With DD-r2SCAN, we obtain for B on Si's site in α-quartz SiO2 (space group P3221) (net spin 2 μB at charge +1 and 1 μB at charge 0, in a metastable form at charge +1) (remark: the same atoms are lower as another defect) a (+1/0) defect level above the top of the valence band of 1.52 eV and a (+1/0) defect level below the bottom of the conduction band of 9.06 eV.
Calculations on an isolated pair of neutral Ne and Si atoms (lowest electronic state found, relative to the separate atoms) with scalar-relativistic CCSD(T) (remark: not checked against measurements) yield a pair potential V(r) at r = 0.1 Å of 10477.5 eV, a pair potential V(r) at r = 0.125 Å of 7360.6 eV, a pair potential V(r) at r = 0.15 Å of 5444.5 eV, a pair potential V(r) at r = 0.2 Å of 3257.4 eV, a pair potential V(r) at r = 0.25 Å of 2069.2 eV and a pair potential V(r) at r = 0.3 Å of 1369.4 eV.
With PBEsol on rescaled r2SCAN geometries, we obtain for Nᵢ in purple gold (AuAl₂) (space group Fm-3m, no. 225) (at 1 bar N₂, assuming no compound formation) (remark: not checked against measurements) a common logarithm of the equilibrium N-to-host atom ratio in solid solution at 100 °C of -21.1, a common logarithm of the equilibrium N-to-host atom ratio in solid solution at 400 °C of -13.3 and a common logarithm of the equilibrium N-to-host atom ratio in solid solution at 800 °C of -9.5.
Calculations on the fourth transition state in the aqueous cleavage of the Si-O bond of Si(OH)F2-OSiH3 (a cluster model of SiO2) by F⁻ with NH4⁺ (3 further explicit waters, etchant at 1 mol/L, its parts already together, associative path; at this point: Si-O breaks) with ωB97M-V/SMD//B3LYP-D4 (remark: the vibrations don't confirm a saddle) yield a Si–O(leaving group) Wiberg bond index of 0.25, an IAO-derived charge of the silicon center of 1.94 e and a q_IAO(leaving O) of -0.85 e.
Calculations on the nearest metal to an H on metal at an O vacancy holding one H (charge -1; with two electrons trapped on metals) in amorphous InGaZnO4 (cooled at 3 K/ps) with HSE06 on r2SCAN geometries (remark: such values missed their lab check; a learned potential made the glass; most sites may ionize in a larger cell; some sites include a lasting rearrangement of the glass; most sites are probably less stable than at charge +1) yield a ⁷¹Ga nuclear quadrupole coupling constant C_Q (mean absolute value, 6 sites with Ga in that position) of 22.6 MHz, a lower end of the range of unsigned ⁷¹Ga quadrupole couplings C_Q at 6 such gallium sites of 12.5 MHz, a greatest absolute value of e²qQ/h (C_Q) for ⁷¹Ga among 6 such sites occupied by gallium of 31.4 MHz and a 1σ variability of the ⁷¹Ga QCC magnitude (C_Q) among 6 Ga sites of 6.9 MHz.
With r2SCAN with a full core hole, we obtain for an O atom (neighbours In at 2.04 Å (which has 5 O), In at 2.08 Å (5 O), In at 2.15 Å (6 O)) in amorphous In-Ga-Zn oxide (In:Ga:Zn = 4:2:3) (defect-free, quenched sample 3, rearranged to a lower form, 1 eV broadening, energy scale calibrated to ZnO's measured peak) (remark: such values missed their lab check; a learned potential made the glass) a rising-edge energy at 0.25 Mb in the O K-edge absorption spectrum of 531.27 eV, a spectral centroid E_c of the oxygen K-edge absorption in the range 528 to 548 eV of 538.03 eV, an O K-edge XAS peak position (1st of 2 peaks) of 533.3 eV and a hν at the 2nd of 2 O K-edge absorption maxima of 539.2 eV.
Calculations on Pb(Si) in beta-silicon nitride (energetically preferred configuration in each charge state) with r²SCAN (remark: not checked against measurements) yield a charge-state -2 relaxation volume, Fermi level pinned to the valence band edge of 12.1 Å3, a charge-state -2 relaxation volume, Fermi level pinned to the conduction band edge of 7.5 Å3, a dΔE_f/dε for (001) in-plane biaxial strain (positive in tension), q = -2, ε_F = 0 at the VBM of -410 meV/%, a dE_f/dε for uniaxial stress ∥ [100] (ε > 0 in tension, q = -2, E_F = E_VBM, min. over orientations) of -284 meV/% and an upper limit over orientations of the formation energy vs. tensile strain slope, uniaxial stress along [100], charge -2, Fermi energy at the valence band edge of 34 meV/%.
With RPBE//rev-vdW-DF2, we obtain for the decomposition of SiClF* into SiF* and Cl* over Ni/Si-terminated NiSi(010) (lattice constants ordered b < a < c) (remark: the surface itself rearranges) an E_TS − E_IS, with the adsorbed reactant as initial state of 0.43 eV.
With DFT-LDA, we obtain for polar o-Hf₀.₅Zr₀.₅O₂ with 6.25% of the cations replaced by Yb and 1.56% of the O sites left vacant as compensation (no applied stress, one SQS realization with cell contents Hf₁₅Zr₁₅Yb₂O₆₃) (remark: not checked against measurements) an a of 5.203 Å, a b of 5.009 Å and a c-axis lattice parameter of 5.038 Å.
Calculations on the gas-phase dissociative electron attachment e⁻ + Al(vinyl)Cl2 → Al(vinyl)Cl⁻ + Cl with CCSD(T)//ωB97X-D3(BJ) (remark: not checked against measurements) yield a thermochemical threshold E_th(0 K) of 3.41 eV.
With GGA-PBEsol, we obtain for zincblende Zn₀.₆₇Mg₀.₃₃O with 8.33% Be cation substitution (no applied stress, one SQS realization with cell contents Zn₂₈Mg₁₆Be₄O₄₈) (remark: not checked against measurements) an energy relative to the wurtzite-type (B4) structure of 18.3 meV per formula unit.
With GGA-PBEsol, we obtain for ThCr2Si2-type BaRh2As2 (space group I4/mmm) (r2SCAN structure) a specific Sharvin conductance, (001) plane of 0.462 ×10¹⁵ S/m², a specific Sharvin conductance, (100) plane of 0.514 ×10¹⁵ S/m², a specific Sharvin conductance, (110) plane of 0.533 ×10¹⁵ S/m², a specific Sharvin conductance, (101) plane of 0.521 ×10¹⁵ S/m² and a specific Sharvin conductance, (111) plane of 0.536 ×10¹⁵ S/m².
With optB88-vdW//rev-vdW-DF2, we obtain for the reaction CCHCHCHC* → CCHCHCC* + H* on Ru(10-15) (remark: not checked against measurements) a reaction energy with each species adsorbed separately of 0.21 eV.
Calculations on Al(CH₃)F* → Al(CH₃)* + F* on Rh(111) with harmonic transition-state theory on r2SCAN+rVV10//rev-vdW-DF2 (remark: the same calculation in rev-vdW-DF2 missed its lab check on barriers; the slab's lower magnetic state isn't used) yield a 200 °C forward rate constant, log10(k/s⁻¹) of -2.6, a 300 °C forward rate constant, log10(k/s⁻¹) of 0.2, a 400 °C forward rate constant, log10(k/s⁻¹) of 2.2 and a log10 k_b (s⁻¹ per site, unit coverages) at 300 °C of 11.5.
Calculations on the reaction SiH2Cl2(g) → SiHCl2* + H* (dissociative adsorption) at the two atoms of one dimer (bare Si and bare Si) on clean Si(001)-2×1, strained by +1.5% in its plane (2.44 nm² cell) with transition-state theory on rev-vdW-DF2//r2SCAN+rVV10 (remark: r2SCAN+rVV10 missed its lab check on barriers) yield a base-10 logarithm of the per-site rate (s⁻¹, per free site) of barrier crossing from the gas at 1 Torr and 400 °C of 2.2, a base-10 logarithm of the per-site rate (s⁻¹, per free site) of barrier crossing from the gas at 1 Torr and 600 °C of 2.0, a base-10 logarithm of the per-site rate (s⁻¹, per free site) of barrier crossing from the gas at 1 Torr and 800 °C of 2.0, a base-10 logarithm of the per-site rate (s⁻¹, per free site) of barrier crossing from the gas at 1 Torr and 1000 °C of 2.0, a log10 of the surface reaction rate constant in s⁻¹, starting from the adsorbed state, at 400 °C of 10.9 and a log10 of the surface reaction rate constant in s⁻¹, starting from the adsorbed state, at 600 °C of 11.2.
With transition-state theory with Eckart tunneling on r2SCAN-D4//ωB97X-D3(BJ), we obtain for the gas-phase protolysis Ru(C2H5)Cp(CO)2 + CH3OH → Ru(CH3O)Cp(CO)2 + C2H6 (remark: the same calculation in ωB97M-V missed its lab check on rates) a log10 of the bimolecular rate constant in cm³/(molecule·s) at 100 °C (high-pressure limit) of -39.5, a log10 of the bimolecular rate constant in cm³/(molecule·s) at 200 °C (high-pressure limit) of -34.3, a log10 of the bimolecular rate constant in cm³/(molecule·s) at 300 °C (high-pressure limit) of -30.8 and a log10 of the bimolecular rate constant in cm³/(molecule·s) at 400 °C (high-pressure limit) of -28.4.